## wurtzite AlN (P6<sub>3</sub>mc), C dopant on a N site, charge 0, spin 1/2, about Cs symmetry, nucleus: Al with 3 N at 1.87 to 1.89 Å and 1 C at 2.03 Å, 2.03 Å from the atom with the most spin
PBEsol on HSE06 geometries results
remark: the isotropic part lacks core polarization
isotropic ²⁷Al HFCC: 41.0 MHz
axial hyperfine coupling constant b of ²⁷Al with A∥ = a + 2b: 14.7 MHz

## alpha-Al<sub>2</sub>O<sub>3</sub>, interstitial Fe, charge +3, spin 1/2, about Ci symmetry, nucleus: Al with 6 O at 1.80 to 2.10 Å, 2.85 Å from the atom with the most spin, mean of 2 alike, the lower in isotropic coupling's size of 2 such
r2SCAN on HSE06 geometries results
remark: the isotropic part lacks core polarization
isotropic ²⁷Al HFCC: 2.50 MHz
axial hyperfine coupling constant b of ²⁷Al with A∥ = a + 2b: 1.01 MHz